DFT results

- W(110) with 0.9 Cl/nm² on the terrace, etch step *WOCl + *Cl → WOCl2(g) (the W is an adatom, and takes Cl from the terrace), surface unit cell of 1.13 nm²: RPBE//r2SCAN+rVV10 (remark: not checked against measurements) E_rxn to the adsorbed product state 0.72 eV, E(adsorbed product, lowest form found) − E(reactant state) 0.71 eV
- CH2OH* → HCHO* + H* on C49 TiSi2(021) (Si-terminated, a < c < b setting): RPBE//rev-vdW-DF2 (remark: not checked against measurements; the surface itself rearranges) ΔrE for separately adsorbed species -0.30 eV
- fluorinated (0001)-oriented alpha-phase Al2O3, fluorine areal density 15.3×10¹⁴ cm⁻², ligand transfer F* + SiCl3(CH3) → Cl* + SiFCl2(CH3), which hands Cl to a top Al atom (originally bonded to 3 O and 3 F), surface unit cell of 1.37 nm²: HSE06-D3(BJ)//r2SCAN+rVV10 (remark: not checked against measurements; a surface atom is also pulled from its site) reaction energy before product desorption, relative to the separated reactants 1.62 eV
- formation of CCC* and adsorbed atomic carbon from CCCC* on Al-terminated gamma-TiAl(110): r2SCAN+rVV10//rev-vdW-DF2 (remark: not checked against measurements; the slab's lower magnetic state isn't used) ΔrE for separately adsorbed species -0.84 eV
- scission of SiFI* into SiF* and I* on Si-terminated MnP-type RhSi(011) (cell axes ordered b < a < c): r2SCAN+rVV10//rev-vdW-DF2 (remark: not checked against measurements) ΔrE for separately adsorbed species 0.13 eV
- amorphous SiC:H dielectric whose H atomic fraction is 42% (represented by Si40C44H60), reaction Si-H + H2 → Si-H + H2 of one molecule with one Si-H bond, lowest obtained in a survey of bonds of the same type: rev-vdW-DF2 on r2SCAN+rVV10 geometries (remark: the same calculation in r2SCAN+rVV10 missed its lab check on reaction energies; the glass is a bond-switching model; an exchange, so it measures only a rearrangement of the glass) reaction energy E_rxn (w.r.t. the isolated molecule and bare glass, by-product outgassed, negative if downhill) 0.00 eV
- O2* → 2 O* on acac-precovered Rh(111) (1.9 acac/nm²), 1.57 nm² cell, acac: acetylacetonate: optB88-vdW//rev-vdW-DF2 (remark: not checked against measurements) ΔrE for separately adsorbed species -2.48 eV
- reaction Ru(C6H6)(chd)* → Ru(cyclo[CCHCHCHCHCH])(chd)* + H* on Ru/Si-terminated CsCl-type RuSi(110), chd: 1,3-cyclohexadiene: RPBE//rev-vdW-DF2 (remark: this method puts whole depositions too far uphill) ΔrE for separately adsorbed species -0.32 eV
- CHC(O)CHCCHC(ads) → CCHCCHCO(ads) + CH(ads) on Ru(0001): r2SCAN+rVV10//rev-vdW-DF2 (remark: not checked against measurements) ΔrE for separately adsorbed species -0.84 eV
- 2×1 reconstruction of the clean Ge(001) surface, reaction BH3(g) → BH2* + H* (dissociative adsorption; BH2 goes to the Ge atom and H to the Si atom) at the two atoms of one dimer (bare Ge and bare Si), surface cell area 2.56 nm²: HSE06-D3(BJ)//r2SCAN+rVV10 (remark: not checked against measurements; other bonds change too) reaction energy from separated reactants to product -1.91 eV
- bond scission of adsorbed CH2C(CH2)NCHC that gives CH2C(CH2)N* and CHC* on the Si-terminated (111) surface of NiSi2: optB88-vdW//rev-vdW-DF2 (remark: not checked against measurements) ΔrE for separately adsorbed species 0.41 eV
- reaction MoO2(acac)2* → MoO2(CH3C(O)CC(CH3)O)(acac)* + H* on Mo(110), acac: acetylacetonate: rev-vdW-DF2 (remark: this method puts whole depositions too far uphill; close to its periodic image, so may depend on the cell's size) ΔrE for separately adsorbed species -1.16 eV